Computed values

CrSnO4 (I-4m2), neutral Cr interstitial, 30-atom cell, from the pure elements by r²SCAN (remark: doubtful) → ΔEf -3.65 eV
Ag1 F4 Sc1(110) surface (P2_1/c), 9.7 Å slab by r2SCAN+D3(BJ) → electron affinity χ 4.05 eV
Ag2 Au1 Sn1 (I-4m2) by HSE06 → DOS near EF (about ±0.2 eV) 0.185 states/eV per atom, average band velocity magnitude at EF 12.23 10⁵ m/s
Ag2HfCl6 (P-31m), sheet, 2 layers by r2SCAN+D3(BJ) → cleavage energy 0.20 J/m^2
Se8 Sn1 Ta1 Zr2, free-standing 2D crystal by r2SCAN+SOC → DOS near EF (about ±0.4 eV) 0.222 states/eV per atom
La2Zn5Al3 (C222) by r²SCAN → DOS near EF (about ±0.4 eV) 0.401 states/eV per atom
Cd1 Hg1 S1 Te1 (R3m), As-for-S substitution, 1 of 7 replaced by r²SCAN → unit cell dimension a 4.398 Å, cell parameter along the c axis 21.94 Å, ⟨dNN⟩ (dopant site, 4-fold coordination) 2.576 Å, relative change in volume per atom 0.209 %
As3 Ga1 In4 Sb2(010) surface (Cm), 8.7 Å slab by r2SCAN+SOC (remark: doubtful: it includes the strain energy of another functional's geometry) → γ_surf 0.47 J/m^2
B3 Ba4 N6 Na1 (Im-3m), neutral Ba self-interstitial, cell size N_atoms = 28 by WC → calculated maximum bandgap in the neighbourhood of the Fermi energy 0.816 eV, calculated HOMO-LUMO gap 0.000 eV
Hg1 Mg2 Te4 Zn1 (P3m1) by mTASK → calculated maximum bandgap in the neighbourhood of the Fermi energy 1.511 eV, calculated HOMO-LUMO gap 1.511 eV
C1 Hf1 N2 Nb2(100) surface (I4mm), 9.4 Å slab by r²SCAN → γ_surf 2.88 J/m^2
S3 Se1 Sn1 W1 (Imm2) by PBEsol (remark: without LO-TO splitting) → top zone-centre optical mode 394 cm⁻¹